Simulation summary

When Ge$_{5}$Se$_{7}$ (C2/m) is calculated with LDA, the D(E) averaged from about 0.4 eV below to about 0.4 eV above E$_{F}$ is 0.351 states/eV per atom.
We ran vdW-DF2 on In3Al5As3Sb5 (R3m) and found that its enthalpy of formation is -0.30 eV per atom.